DFT results

vdW-DF-cx run on intermetallic PdPt₄ (#12) finished: volume = 15 Å³ per atom
DFT-r2SCAN run on Sb2SO6 (Ccce), on the lattice of Sb2SeO6 finished: harmonic average of the effective mass of holes over crystal directions = 1.385 mₑ, median optical excitation energy = 6.185 eV
DFT-r2SCAN run on Ba2MgCd4Al3 (P-4m2) finished: volume = 27 Å³ per atom
DFT-r2SCAN run on β-beryllium monoxide, -2% uniaxial strain along [100] finished: effective mass of electrons = 0.58 mₑ
HSE06+BSE run on Cd₂HfTiO₆ (cadmium hafnium titanium oxide) (#146) finished: 589 nm refractive index with excitonic contributions included = 2.301
B3PW91 run on Ga₃AlPAs₃ (#156), +2% biaxial strain in the (10-10) plane finished: calculated smallest valence-to-conduction band gap at the same k-point = 1.808 eV
PET-OMat-S (machine-learned potential) run on CuAl (Pm-3m), on the lattice of NiAl (remark: without LO-TO splitting) finished: highest Γ-point phonon frequency = 301 cm-1
DFT-HSE06 run on intermetallic CaAuHg₃ (#107) finished: volume = 25 Å³ per atom
DFT-HSE06 run on Li2TlICl2 (I-42m) finished: ΔHf = -1.5 eV/atom
PET-OMAD-S (machine-learned potential) run on intermetallic YAu₂Zn₅ (#71) finished: isotropic shear modulus μ (Hill approximation) = 29.58 GPa, Young's modulus (Voigt–Reuss–Hill average) = 80.46 GPa, VRH Poisson's ratio = 0.360, aggregate compressional wave velocity VP = 3.721 km s⁻¹, vt (polycrystal) = 1.741 km s⁻¹, elastic Debye temperature θD = 226.0 K
DFT-PBEsol run on intermetallic Ba₄PtAg (#12) finished: near-Fermi-level density of states (DOS, window half-width ≈ 0.2 eV) = 0.753 states/eV per atom
r2SCAN+D3(BJ) run on C₁₂H₁₆NiO₂S₈ (#2) finished: cell parameter a = 7.602 Å, b lattice parameter = 8.013 Å, unit-cell edge length c = 8.758 Å, ρ = 1.794 g cm⁻³, mean distance to the closest neighbouring atom = 1.297 Å, minimum first-shell coordination distance d_min of C = 1.088 Å
r2SCAN50 run on Mg₃Zn₃S₄Se₂ (#156), +2% uniaxial strain along [1-100], other dimensions held finished: calculated band gap = 5.6 eV
DFT-r2SCAN run on intermetallic Mo₄Ru₃Ni₃ (#156) finished: near-Fermi-level density of states (DOS, window half-width ≈ 0.2 eV) = 1.192 states/eV per atom
BEEF-vdW run on Co2Ni3Pt5Cu6 (P1), P1 order with 62% unlike pairs finished: total magnetic moment per atom = 0.4 μB per atom
DFT-PBEsol run on intermetallic Fe₄CoPd₂Ni (#139), -1.2% biaxial strain in the (001) plane finished: strain energy = 3.061 meV atom⁻¹, average of the two in-plane principal stresses (tension taken as positive) = -3.180 GPa
AM05 run on In3S4 (Fd-3m) finished: near-Fermi-level density of states (DOS, window half-width ≈ 0.4 eV) = 0.335 states/eV per atom
r2SCAN0 run on t-hafnium(IV) oxide, +1.5% shear strain between [001] and [110] finished: calculated band gap = 7.5 eV; vs expt.: unstrained HfO2 (monoclinic, P21/c): band gap 6.0 eV (approximate)
HSE12 run on niobium digermanide (#62) finished: volume = 17 Å³ per atom
DFT-HSE06 run on anti-ThCr2Si2-type Gd₂BiO₂ finished: total magnetic moment per atom = 2.8 μB per atom
PET-OMat-S (machine-learned potential) run on Sr4MgZn3Ge4 (C2/c) finished: isotropic shear modulus μ (Hill approximation) = 27.78 GPa, Young's modulus (Voigt–Reuss–Hill average) = 66.91 GPa, largest normal-mode wavenumber at the simulation cell's Brillouin-zone center = 297.7 cm-1, ΔE relative to the Imm2 configuration = -1.281 meV atom⁻¹, VRH Poisson's ratio = 0.204, aggregate compressional wave velocity VP = 4.019 km s⁻¹
HSEsol run on WSe2 (P-3m1), at 8 GPa finished: calculated band gap = 0.0 eV; vs expt.: WSe2 (P63/mmc) at ambient pressure: band gap 1.22 eV (indirect)
r2SCAN+rVV10 run on Co₂B₃ (cobalt boride) (#194) finished: volume = 8 Å³ per atom
DFT-r2SCAN run on Rb₂NbVS₄ (rubidium niobium vanadium sulfide) (#187) finished: ΔHf = -1.2 eV/atom
v2-sregTM run on AgNi₂VS₄ (silver nickel vanadium sulfide) (#111) finished: total magnetic moment per atom = 0.2 μB per atom
DFT-HSE06 run on CdZrN₂ (cadmium zirconium nitride) (#156) finished: effective mass of electrons = 0.29 mₑ
DFT-r2SCAN run on indium monobromide (#63) finished: frequency of the lowest Γ-point optical mode (negative values denote imaginary frequencies) = 19.44 cm-1
rigid-ion Morse (force field) run on Ba2SnGeO6 (P4/mmm), +2.4% biaxial strain in the (001) plane, other dimensions held finished: strain energy = 15.87 meV atom⁻¹, average of the two in-plane principal stresses (tension taken as positive) = 7.602 GPa
HISS run on GdNiSi (gadolinium nickel silicide) (#109) finished: volume = 18 Å³ per atom
WC run on intermetallic TaW₂Sn (#40) finished: near-Fermi-level density of states (DOS, window half-width ≈ 0.2 eV) = 0.462 states/eV per atom
MACE-MPA-0 (machine-learned potential) run on MnCo2Ni5 (Cmmm) (remark: without LO-TO splitting) finished: highest Γ-point phonon frequency = 272 cm-1
HSE06+D3(BJ) run on C20H8Cl4N2 (P21/c), at 4 GPa finished: calculated band gap = 0.7 eV